Computed values

crystal	space group	system	method	remark	result
cubic VCoIrZn	F-43m, no. 216	193Ir Mössbauer resonance	DFT-r2SCAN	-	QS(Ir) -0.14 mm/s; Ir-site V_zz -0.90 ×10²¹ V/m²; asymmetry parameter of the electric field gradient at Ir 0.00
orthorhombic Ti4V3Fe5	Amm2, no. 38	-	r2SCAN + SOC	-	magnetocrystalline anisotropy energy per unit volume 0.25 MJ/m³; magnetocrystalline energy 0.031 meV per magnetic atom; anisotropy field B_a 1.9 T; hardness parameter κ 1.70; theoretical limit of the magnetic energy product (BH)_max 21 kJ/m³
tetragonal Y5Cu2Al	I4/mcm, no. 140	-	DFT-r2SCAN	-	number of electrons per f.u. not assigned to any atom 0.12
orthorhombic MgIn14Sn	Amm2, no. 38	-	DFT-r2SCAN	-	formation energy relative to the convex hull 44 meV/atom
rhombohedral Ra3Fe2O8	R-3m, no. 166	-	r2SCAN+U shifted to the HSE06 gap	-	refractive index at 589 nm 1.73
monoclinic La3AuAl3	C2/m, no. 12	-	DFT-r2SCAN	-	Au-site V_zz 16.5 ×10²¹ V/m²; asymmetry parameter of the electric field gradient at Au 0.28; Au quadrupolar coupling constant C_Q (absolute value) 218 MHz; highest zero-field quadrupole resonance frequency of the Au nuclei 111 MHz
tetragonal Ag2BeGeSe4	I-4, no. 82	-	DFT-r2SCAN	-	rms thermal displacement of Ag atoms parallel to c at 298 K 0.177 Å; rms vibrational amplitude of silver in a direction perpendicular to c at 298 K 0.168 Å; rms thermal displacement of Be atoms parallel to c at 298 K 0.117 Å; rms vibrational amplitude of beryllium in a direction perpendicular to c at 298 K 0.118 Å; rms thermal displacement of Ge atoms parallel to c at 298 K 0.099 Å; rms vibrational amplitude of germanium in a direction perpendicular to c at 298 K 0.100 Å
MgMnAsO6	P-31c	-	r2SCAN+U	-	universal anisotropy 0.70
hexagonal Sc3IrGa2Al3	P-62m, no. 189	-	DFT-r2SCAN	-	Ir quadrupolar coupling constant C_Q (absolute value) 183 MHz; highest zero-field quadrupole resonance frequency of the Ir nuclei 91.7 MHz
SnO2 glass	-	Mn_Sn	DFT-HSE06	this method failed its lab check; a learned potential made the glass	σ of ε(0/-1) − E_VBM over sites 0.32 eV
monoclinic Ca4Ni3C5	C2/m, no. 12	conduction-band electrons	HSE06 + SOC	-	Seebeck coefficient S at T = 300 K and doping concentration 1e+18 cm⁻³ 0 uV/K; Seebeck coefficient S at T = 300 K and doping concentration 1e+19 cm⁻³ 0 uV/K
orthorhombic Sr3Ir2Ge2	Pbcm, no. 57	-	DFT-r2SCAN	-	Ir-site V_zz 30.7 ×10²¹ V/m²; asymmetry parameter of the electric field gradient at Ir 0.95; Ir quadrupolar coupling constant C_Q (absolute value) 606 MHz; highest zero-field quadrupole resonance frequency of the Ir nuclei 346 MHz
tetragonal SrNiIrSi2	I-4m2, no. 119	-	DFT-r2SCAN	-	Ir-site V_zz -8.65 ×10²¹ V/m²; asymmetry parameter of the electric field gradient at Ir 0.00; Ir quadrupolar coupling constant C_Q (absolute value) 171 MHz; highest zero-field quadrupole resonance frequency of the Ir nuclei 85.4 MHz
monoclinic LaTa3O9	P2_1/m, no. 11	holes in the valence band	HSE06 + SOC	-	peak τ-scaled power factor σS²/τ at 600 K 20 ×10¹⁰ W/(m K² s); peak τ-scaled power factor σS²/τ at 900 K 20 ×10¹⁰ W/(m K² s)
orthorhombic Zr4SiC2	Cmcm, no. 63	-	DFT-r2SCAN	-	number of electrons per f.u. not assigned to any atom 0.02
rhombohedral SrAgF6	R-3m, no. 166	-	DFT-HSE06	-	theoretical band gap 0.29 eV
cubic BaSrInGa	F-43m, no. 216	-	DFT-r2SCAN	-	net spin moment 0.00 μB/atom
tetragonal MgHf2Co3	P4/mmm, no. 123	-	r2SCAN + SOC	-	Hf orbital magnetic moment (spin quantization axis along c) -0.016 μB
monoclinic Li3RuO4	P2/c, no. 13	-	r2SCAN + SOC	-	magnetocrystalline anisotropy energy per unit volume 0.18 MJ/m³; magnetocrystalline energy 0.078 meV per magnetic atom
CoIn2 on top of AlN (0001)	-	-	DFT-r2SCAN	-	interfacial energy σ 1.73 J m⁻²
trigonal Sn2Sb2Te4S	P-3m1, no. 164	-	r2SCAN + SOC	The undoped crystal's own electrons and holes change the coefficient by 10 μV/K or more up to 10¹⁸ per cm³ at 300 K, up to 10¹⁹ at 600 K and up to 10²⁰ at 900 K, and the second set's often at heavier doping and lower temperature too. Those values hang on the gap, and on giving electrons and holes the same relaxation time. r2SCAN usually makes a gap too narrow. HSE06 gives these bands a gap of 0.11 eV	Seebeck coefficient α at 300 K without doping 5 uV/K
Ba5Hg2Sb4O2	C2/m	-	r2SCAN+rVV10	-	Hg-site V_zz -11.3 ×10²¹ V/m²; asymmetry parameter of the electric field gradient at Hg 0.47; Hg quadrupolar coupling constant C_Q (absolute value) 106 MHz; highest zero-field quadrupole resonance frequency of the Hg nuclei 54.8 MHz
orthorhombic Ba4MgGa3	Pmm2, no. 25	-	DFT-r2SCAN	-	Mg-site V_zz -2.49 ×10²¹ V/m²; asymmetry parameter of the electric field gradient at Mg 0.17; Mg quadrupolar coupling constant C_Q (absolute value) 12.0 MHz; highest zero-field quadrupole resonance frequency of the Mg nuclei 3.57 MHz
rhombohedral Fe3AlGe	R-3m, no. 166	-	r2SCAN + SOC	-	magnetocrystalline anisotropy energy per unit volume -0.18 MJ/m³; magnetocrystalline energy -0.026 meV per magnetic atom